DFT results

(1 0 0)-oriented cubic Laves phase GdFe₂ surface, outermost layer half a layer of Fe, subsurface Gd by r²SCAN => isotropic surface stress f (tensile positive) 1.4 N/m
ZnSe (zinc selenide), Ta replacing Zn by r2SCAN with HSE06 band edges (remark: further charges may be stable) => ZPL of the conduction-band-to-defect transition (initial charge state +2) 1.56 eV, reorganization energy for electron capture by the q = +2 defect 0.28 eV, mean phonon energy of the q → q − 1 electron-capture transition with q = +2 24 meV, lower limit on the Huang–Rhys factor for electron capture by a center of charge +2 11.7, classical barrier for electron capture by multiphonon emission at a center of charge +2 1.42 eV, PL peak position for radiative electron capture by the +2 charge state 1.27 eV
Ba2MgSi2O7 (P-421m), K on Ba's site by r2SCAN with HSE06 band edges (remark: further charges may be stable) => number of unpaired electrons in the 0 charge state 1, number of unpaired electrons in the -1 charge state 0.00
La₃Au₃Bi₄ intermetallic (I-43d, No. 220), C replacing Bi by r2SCAN+rVV10 with HSE06 band edges => number of unpaired electrons in the +1 charge state 0.00, number of unpaired electrons in the 0 charge state 1, number of unpaired electrons in the -1 charge state 0.00